Simulation summary

Calculations on a Bi dopant on a Ge site (site 1 of 5) in Ge₅SiN₈ (Pm, monoclinic) (1 in 10) with r²SCAN yield a cell parameter a of 7.960 Å, a b of 3.102 Å, a lattice parameter c of 8.019 Å, an average distance from the dopant site to its 4 nearest neighbors of 2.127 Å and a change in cell volume per atom of 4.012 %.